Calculated properties

[DFT-PBEsol] cubic scandium oxide, interstitial helium atom, in the lowest-energy configuration along its migration path (remark: not checked against measurements): relaxation volume (charge 0) = 2.6 Å³
[DD-r2SCAN] monoclinic hafnium oxide, calcium–tungsten defect pair (Ca_Hf–W_Hf), lowest-energy configuration for each charge state (remark: not checked against measurements): relaxation volume (charge -1, Fermi level at the valence band top) = 3.4 Å³, relaxation volume (charge -1, Fermi level at the conduction band bottom) = 2.2 Å³
[DD-r2SCAN] wurtzite zinc oxide, tin–vacancy defect pair (Sn_Zn–Va_O), lowest-energy configuration for each charge state (remark: not checked against measurements): relaxation volume (charge +2, Fermi level at the valence band top) = 9.8 Å³, relaxation volume (charge +2, Fermi level at the conduction band bottom) = 14.8 Å³, slope of the formation energy with tensile biaxial strain in the (001) plane (charge +2, Fermi level at the valence band top) = -127 meV/%, slope of the formation energy with tensile strain under uniaxial stress along [100] (charge +2, Fermi level at the valence band top, minimum over orientations) = -38 meV/%, slope of the formation energy with tensile strain under uniaxial stress along [100] (charge +2, Fermi level at the valence band top, maximum over orientations) = -33 meV/%
[hybrid DFT (HSE06)] β-silicon carbide, scandium-on-silicon substitution, lowest-energy configuration for each charge state (remark: not checked against measurements): relaxation volume (charge 0) = 9.4 Å³, slope of the formation energy with tensile biaxial strain in the (001) plane (charge 0) = -181 meV/%, slope of the formation energy with tensile strain under uniaxial stress along [110] (charge 0, minimum over orientations) = -98 meV/%, slope of the formation energy with tensile strain under uniaxial stress along [110] (charge 0, maximum over orientations) = -94 meV/%
[DFT (r2SCAN)] cubic yttrium oxide, fluorine–germanium defect pair (F_O–Ge_Y), lowest-energy configuration for each charge state (remark: not checked against measurements): relaxation volume (charge +2, Fermi level at the valence band top) = -9.0 Å³, relaxation volume (charge +2, Fermi level at the conduction band bottom) = -0.3 Å³, slope of the formation energy with tensile biaxial strain in the (001) plane (charge +2, Fermi level at the valence band top, minimum over orientations) = 59 meV/%, slope of the formation energy with tensile biaxial strain in the (001) plane (charge +2, Fermi level at the valence band top, maximum over orientations) = 95 meV/%, slope of the formation energy with tensile strain under uniaxial stress along [110] (charge +2, Fermi level at the valence band top, minimum over orientations) = 4 meV/%, slope of the formation energy with tensile strain under uniaxial stress along [110] (charge +2, Fermi level at the valence band top, maximum over orientations) = 47 meV/%
[hybrid DFT (HSE06)] β-gallium oxide, iridium-on-gallium substitution, lowest-energy configuration for each charge state (remark: not checked against measurements): relaxation volume (charge 0) = 3.5 Å³, slope of the formation energy with tensile biaxial strain in the (001) plane (charge 0) = -73 meV/%, slope of the formation energy with tensile strain under uniaxial stress along [100] (charge 0) = -12 meV/%
[DFT (r2SCAN)] alpha-quartz silica in P3_221, trigonal, hafnium–hafnium defect pair (Hf_Si–Hf_Si), lowest-energy configuration for each charge state (remark: not checked against measurements): relaxation volume (charge -1, Fermi level at the valence band top) = 46.3 Å³, relaxation volume (charge -1, Fermi level at the conduction band bottom) = 31.4 Å³
[DD-r2SCAN] zinc-blende ZnSe in F-43m, cubic, selenium–zinc divacancy (Va_Se–Va_Zn), lowest-energy configuration for each charge state (remark: not checked against measurements): relaxation volume (charge 0) = 2.5 Å³, slope of the formation energy with tensile biaxial strain in the (001) plane (charge 0) = -9 meV/%, slope of the formation energy with tensile strain under uniaxial stress along [110] (charge 0, minimum over orientations) = -12 meV/%, slope of the formation energy with tensile strain under uniaxial stress along [110] (charge 0, maximum over orientations) = 4 meV/%
[DD-r2SCAN] zinc-blende gallium phosphide, silicon–vacancy defect pair (Si_Ga–Va_Ga), lowest-energy configuration for each charge state (remark: not checked against measurements): relaxation volume (charge -1, Fermi level at the valence band top) = -14.3 Å³, relaxation volume (charge -1, Fermi level at the conduction band bottom) = -11.5 Å³, slope of the formation energy with tensile biaxial strain in the (001) plane (charge -1, Fermi level at the valence band top, minimum over orientations) = 80 meV/%, slope of the formation energy with tensile biaxial strain in the (001) plane (charge -1, Fermi level at the valence band top, maximum over orientations) = 107 meV/%, slope of the formation energy with tensile strain under uniaxial stress along [110] (charge -1, Fermi level at the valence band top, minimum over orientations) = 13 meV/%, slope of the formation energy with tensile strain under uniaxial stress along [110] (charge -1, Fermi level at the valence band top, maximum over orientations) = 75 meV/%
[DFT (r2SCAN)] wurtzite GaN in P63mc, Ca on Ga's site next to Mg on Ga's site, in its lowest form at each charge (remark: the pair may not be bound; not checked against measurements): relaxation volume (charge -2, Fermi level at the valence band top) = 14.3 Å³, relaxation volume (charge -2, Fermi level at the conduction band bottom) = 2.9 Å³, slope of the formation energy with tensile biaxial strain in the (001) plane (charge -2, Fermi level at the valence band top) = -273 meV/%, slope of the formation energy with tensile strain under uniaxial stress along [100] (charge -2, Fermi level at the valence band top, minimum over orientations) = -93 meV/%, slope of the formation energy with tensile strain under uniaxial stress along [100] (charge -2, Fermi level at the valence band top, maximum over orientations) = -92 meV/%
[DFT (r2SCAN)] NbN in P-6m2, interstitial Cl, most stable site, Cl takes a site of N and pushes that atom out, Cl next to 6 Nb and 9 N, host N displaced off the lattice sites (remark: rough, from a coarse k-mesh): relaxation volume = 22.2 Å³
[hybrid DFT (HSE06)] zinc-blende AlAs in F-43m, Zn on Al's site, in its lowest form at each charge (remark: not checked against measurements): relaxation volume (charge -1, Fermi level at the valence band top) = 0.9 Å³, relaxation volume (charge -1, Fermi level at the conduction band bottom) = 4.3 Å³, slope of the formation energy with tensile biaxial strain in the (001) plane (charge -1, Fermi level at the valence band top) = -4 meV/%, slope of the formation energy with tensile strain under uniaxial stress along [110] (charge -1, Fermi level at the valence band top) = -2 meV/%
[DFT (r2SCAN)] TiAlN2 in I41/amd, I migration by the interstitial mechanism, at rest I takes a site of N and pushes that atom out, at the highest saddle for diffusion in three dimensions, I next to 4 N and 2 Al and 2 Ti, host Al displaced off the lattice sites (remark: rough, from a coarse k-mesh): relaxation volume = 38.6 Å³
[DD-r2SCAN] cubic indium phosphide in F-43m, cubic, niobium-on-indium substitution, lowest-energy configuration for each charge state: relaxation volume (charge 0) = -3.2 Å³, slope of the formation energy with tensile biaxial strain in the (001) plane (charge 0) = 13 meV/%, slope of the formation energy with tensile strain under uniaxial stress along [110] (charge 0) = 6 meV/%
[DD-r2SCAN] alpha-alumina, carbon–magnesium defect pair (C_O–Mg_Al), lowest-energy configuration for each charge state (remark: not checked against measurements): relaxation volume (charge 0) = 9.2 Å³
[DFT (r2SCAN)] HfZrO4 (HZO) in Pc, monoclinic, magnesium–vacancy defect pair (Mg_Hf–Va_O), ordered alloy, lowest-energy configuration for each charge state (remark: not checked against measurements): relaxation volume (charge -1, Fermi level at the valence band top) = 0.6 Å³, relaxation volume (charge -1, Fermi level at the conduction band bottom) = -1.5 Å³